{"compound": "amorphous SiBCN with 8% H (modelled as Si28B24N54C8H10)", "system": "one Xe atom, at one cell's bottleneck, in a ring of 5 Si, 2 B, 2 C and 5 N atoms, centred 1.78 Å from the nearest atom of the undisturbed glass, closest contact Xe to B 2.46 Å, at the transition state", "method": "r2SCAN+rVV10", "remark": "the glass is a bond-switching model", "highest harmonic normal-mode frequency of the gas species with the glass network fixed [1/cm]": 190, "2nd highest harmonic normal-mode frequency of the gas species with the glass network fixed [1/cm]": 90}
{"compound": "O vacancy near the interface of orthorhombic HfO2(100) on amorphous SiO2", "system": "5.8 Å into the orthorhombic HfO2 from interface 1, total charge 0, reaction: among the atoms of the O vacancy + H2, a step that breaks Hf-H and forms Hf-H and Hf-H", "method": "HISS", "remark": "one path at one site in one model; the start was held apart, and is no minimum; not checked against measurements", "ΔE_rxn [eV]": -0.92}
{"compound": "gas-phase dissociative electron attachment e⁻ + BMe2(dmp) → BMe(dmp) + CH3⁻", "system": "dmp: 3-dimethylaminopropyl", "method": "r2SCAN-D4//ωB97X-D3(BJ)", "remark": "not checked against measurements", "thermodynamic threshold (T = 0 K) [eV]": 3.78}
{"compound": "amorphous oxide with a metal composition of In:Ga:Zn = 4:1:1", "system": "Zn atom (bonded to 5 O; to 4 O without the defect; 2.70 Å from the defect) at interstitial H (charge -1; as a hydroxyl; nearest metals Zn at 2.4 Å, In at 2.5 Å, Zn at 2.7 Å, In at 2.8 Å and In at 3.0 Å)", "method": "LAK on r2SCAN geometries", "remark": "such values missed their lab check; a learned potential made the glass; it may ionize in a larger cell; metals trap two of the electrons, and in HSE06 such forms are almost never as stable as charge +1", "nuclear quadrupole coupling constant C_Q of ⁶⁷Zn [MHz]": 8.8}
{"compound": "low-density a-InGaZnO4 model with ρ = 4.75 g·cm⁻³", "system": "O atom (neighbours Ga at 1.83 Å (which has 4 O), Ga at 1.93 Å (5 O), Ga at 1.99 Å (5 O); 2.71 Å from the defect) at an O vacancy (charge +2; the missing O was bonded to 1 In and 2 Ga; nearest metals In at 2.0 Å, Ga at 2.7 Å, Ga at 3.0 Å, Ga at 3.2 Å and Ga at 3.7 Å), broadened by 1 eV, energy scale aligned to the experimental peak of ZnO", "method": "r2SCAN with a full core hole", "remark": "not checked against measurements; a learned potential made the glass; includes a lasting rearrangement of the glass", "oxygen K-edge photoabsorption cross section at peak 1 of 4 [Mb]": 1.27, "oxygen K-edge photoabsorption cross section at peak 2 of 4 [Mb]": 0.74, "O K-edge XANES intensity at the top of peak 3 of 4 (as a cross section) [Mb]": 0.73, "σ_abs at the 4th of 4 O K-edge maxima [Mb]": 0.42}
{"compound": "Cd-doped 3C-SiC (F-43m) with 3.12% of the C sites substituted (1.5×10²¹ cm⁻³)", "system": "neutral dopants on a regular lattice, r2SCAN cell of the dopant-free crystal, SOC off", "method": "HSE06 on r2SCAN geometries", "remark": "not checked against measurements", "energy of the lowest majority-spin VBM-derived level relative to the undoped VBM [eV]": -0.284, "majority-spin spectral weight of the lowest VBM sublevel [%]": 83, "ΔE on doping, 2nd-lowest split VBM level (majority spin) [eV]": 2.098, "majority-spin spectral weight of the second-lowest level of the split valence band edge [%]": 11}
{"compound": "HCOOH* → HCO* + OH* step on acac-precovered Mo(110) (2.3 acac nm⁻²)", "system": "1.75 nm² cell, acac: acetylacetonate", "method": "harmonic transition-state theory on rev-vdW-DF2", "remark": "this method missed its lab check on clean surfaces' barriers; the layer has a lower arrangement that the search missed", "log10 kf(200 °C) in s⁻¹": 7.0, "log10 kf(300 °C) in s⁻¹": 8.1, "log10 kf(400 °C) in s⁻¹": 8.8}
{"compound": "surface step Ir(CH2CHCH2)(CO)3* + O* → Ir(CH2CHCH)(CO)3* + OH* on the (100) face of iridium", "method": "rev-vdW-DF2", "remark": "this method puts whole depositions too far uphill", "reaction energy with each species adsorbed separately [eV]": -0.50}
{"compound": "baddeleyite (zirconia)", "system": "Te_O, charge +1, spin 1/2, on the O site with 3 Zr at a mean 2.09 Å, about C1 symmetry, nucleus: Zr with 6 O at 2.04 to 2.31 Å and 1 Te at 2.71 Å, 2.71 Å from the atom with the most spin", "method": "DFT-HSE06", "remark": "this charge is never the stable one; the isotropic part is numerically unsure by about 3 MHz; the isotropic part lacks core polarization", "⁹¹Zr Fermi contact term A_iso [MHz]": -61.6}
{"compound": "SiO2(101) (α-cristobalite, 4.9 single silanols/nm²)", "system": "band of the C-C stretch of CH3 bonded to C (mixed with the C-C stretch of CH bonded to two C and Ru; the higher in wavenumber of 2 such; one mode per cell) at the reacting site after the step O-H* + Ru(EtCp)(dmpd) → O-Ru(dmpd)* + EtCpH (dmpd = 2,4-dimethylpentadienyl), 1.6 nm² per periodic cell", "method": "DFT-PBEsol", "remark": "the product may have lower forms", "mean bond length ⟨r⟩ of the stretching bonds [Å]": 1.500}
{"compound": "pristine copper (111) substrate", "system": "C atom (in C11H10Co2O5; bonded to O and Co) of the adsorbed product of the step CCTBA → CO* + C11H10Co2O5* (CCTBA dissociates at its Co-C bond), at a coverage of 1.14/nm²", "method": "PBEsol ΔSCF on r2SCAN+rVV10 geometries", "remark": "not checked against measurements; the product may have lower forms", "core-level C 1s binding-energy shift (relative to C bonded to O and Co in gaseous CCTBA, a mean over 6 such atoms, after adding the adsorbate-free surface's work function) [eV]": -1.75}
{"compound": "2H-tungsten disulfide", "system": "N_S, 2H polytype, at the measured lattice, charge 0, C3v symmetry, local vibrational mode: the highest of 3", "method": "DFT-r2SCAN", "mode kinetic energy fraction on the defect N": 0.91, "angle between the c axis and the displacement of the defect N atom [°]": 4}
{"compound": "a Ge dangling bond (backed by three Ge) near the interface of SiO2 on Ge(001)", "system": "1.1 Å into the Ge from interface 2, total charge +1, reaction: Ge-H → bare Ge + H in a nearby bond", "method": "HSE06 + transition-state theory with a kT/h prefactor", "remark": "one path at one site in one model; a carrier stays in the bands, so the reacting atoms have another charge; not checked against measurements", "lg(kf/s⁻¹), ZPE-corrected, at 125 °C": -11.1, "lg(kf/s⁻¹), ZPE-corrected, at 400 °C": -1.1}
{"compound": "In-Zn-O in the amorphous phase (In:Zn at. ratio 1:5)", "system": "Zn atom (neighbours O at 1.87, 2.00 and 2.01 Å; nearest metal In at 2.86 Å; 2.04 Å from the defect) at an O vacancy with one H 3.3 Å away (charge 0; as H on metal; the missing O was bonded to 4 Zn; the metals nearest to the vacant site are In at 1.8 Å, Zn at 2.0 Å, Zn at 2.1 Å, In at 2.5 Å and Zn at 3.4 Å)", "method": "HSE06 on r2SCAN geometries", "remark": "a learned potential made the glass; it may ionize in a larger cell; this form is never the stable one in HSE06", "s contribution to the local spin moment in the PAW sphere [electrons]": 0.047, "np↑ − np↓ within the atomic PAW sphere [electrons]": 0.045, "l = 2 spin population in the atom's PAW augmentation sphere [electrons]": 0.006}
{"compound": "single S-for-Si substitution in the terminating Co/Si plane of CoSi2(110)", "method": "rev-vdW-DF2", "height h of S above the top atoms of the bare surface [Å]": 0.26, "off-site relaxation distance of sulfur [Å]": 0.40, "distance between S and the closest Co atom [Å]": 2.33, "distance between S and the closest Si atom [Å]": 2.43, "Bader effective charge of S [e]": -0.68, "maximum host-atom displacement [Å]": 0.17}
{"compound": "NH-terminated TiN(111) (1 ML of NH on the sites of the next N layer)", "system": "O atom (in CO2; bonded to C; accepting 2 H bonds from N) of reacted CO2 (turned into CHNO2 (with NH from the slab, on Ti)), at a coverage of 1.08/nm²", "method": "r2SCAN+rVV10", "remark": "an idealized termination; other products may be lower", "O–C bond length [Å]": 1.23, "d_min(H···A) for H-bonds accepted from N [Å]": 2.00, "height above the topmost non-hydrogen atom of the adsorbate-free surface [Å]": 2.0}
{"compound": "Ge-doped monoclinic Hf0.75Zr0.25O2 (P21/c) with 6.25% of cation sites substituted", "system": "fully relaxed Hf23Zr7Ge2O64 supercell, one special quasi-random structure", "method": "r2SCAN+rVV10", "CN_eff(Ge)": 5.6, "average bond length of Ge [Å]": 1.924, "CN_eff(Hf)": 6.5, "average bond length of Hf [Å]": 2.119, "CN_eff(Zr)": 6.6, "average bond length of Zr [Å]": 2.128}
{"compound": "amorphous oxide with a metal composition of In:Ga:Zn = 10:1:1", "system": "O atom (bonded to 3 In and 1 Zn; 2.98 Å from the defect) at interstitial H (charge +1; as a hydroxyl; nearest metals In at 2.6 Å, Ga at 2.7 Å, In at 2.7 Å, In at 3.3 Å and In at 3.4 Å)", "method": "DFT-r2SCAN", "remark": "not checked against measurements; a learned potential made the glass; includes a lasting rearrangement of the glass; without the cell's charged background, about 0.2 eV higher per unit of positive charge; with the core hole its sign may differ", "initial-state O 1s core-level binding energy shift relative to the O average in the defect-free film [eV]": -0.28, "defect-induced initial-state shift in the O 1s binding energy of the same atom [eV]": -0.03}
{"compound": "polar orthorhombic (Pca21) ZrO2 with Mg on 6.25% of the cation sites and compensating vacancies on 3.12% of the O sites", "system": "lattice-matched to the polar phase's (111) plane under +2% biaxial strain, own minimum-energy orientation, cation disorder from a single Zr30Mg2O62 SQS", "method": "HSE06 on r2SCAN+rVV10 geometries", "remark": "not checked against measurements; the best-oriented polar phase is strongly distorted", "energy difference ΔE w.r.t. the monoclinic (m) film [meV per formula unit]": -16.5}
{"compound": "reaction Ru(C6H6)(tmm)* → Ru(CH2C(CH)CH2)(C6H6)* + H* on Ru(0001) precovered with 10.1 H per nm²", "system": "1.59 nm² cell, tmm: trimethylenemethane", "method": "RPBE//rev-vdW-DF2", "remark": "the search may have missed a lower arrangement of the layer; the reactant is unbound in this method, so this means little", "intrinsic activation energy of the surface step, from the adsorbed reactant [eV]": 0.34}
{"compound": "Zn7MgSe8", "space_group": "F-43m", "system": "Sn_Zn, alloy with ordered site occupancy, 4b crystallographic site with 4 adjacent selenium atoms, 2.47 Å away on average", "method": "DFT-HSE06", "remark": "a further charge may be stable", "most positive stable charge [e]": 2, "q_min (lowest stable charge state) [e]": 0.00}
{"compound": "amorphous GeSe2", "system": "reaction Se-Se + H2 → Se-H + H-Se of one molecule with one Se-Se bond, at one 2.41 Å bond picked for a low transition state, with the attacked Se bonded to 1 Ge and 1 Se, and the leaving Se to 1 Se and 1 Ge at an angle of 96° to the bond", "method": "PBE0-D3(BJ) on r2SCAN+rVV10 geometries", "remark": "a learned potential made the glass", "calculated band gap at Γ of the host cell before the molecule is added [eV]": 2.39, "calculated zone-centre energy gap of the cell before the neighbouring molecule reacts [eV]": 2.39, "calculated E_LUMO − E_HOMO at Γ for the TS cell [eV]": 1.94, "calculated supercell band gap at Γ in the product state [eV]": 2.54}
{"compound": "cubic diamond (carbon)", "system": "O_C–Mg_C center, charge -1, spin 1/2, about Cs symmetry, nucleus: C with 4 C at 1.53 to 1.55 Å, 2.34 Å from the atom with the most spin", "method": "DD-PBE0 on HSE06 geometries", "isotropic HFCC for ¹³C [MHz]": 26.1, "b(¹³C) (where A∥ = a + 2b) [MHz]": 3.04, "local spin population from Voronoi analysis [electrons]": 0.025}
{"compound": "reaction [Hf(C2O4)(H2O)6]²⁺ ⇌ [Hf(C2O4)(OH)(H2O)4]⁺ + H2O + H⁺ in aqueous solution", "system": "ligand, in any protonation state: oxalate", "method": "r2SCAN-D4/SMD//B3LYP-D4 with 12 explicit outer waters", "remark": "the same calculation in ωB97M-V/SMD missed its lab check; the method's mean absolute error on like measurements is 2.6 log units", "acid dissociation constant (pKa) at 25 °C": -2.4}